DFT results

According to PBE+D3(BJ), the (11-20) surface plane of trigonal AlIn2NP2 (P3m1, No. 156) (7.7 Å film) has an ionisation energy of 5.33 eV.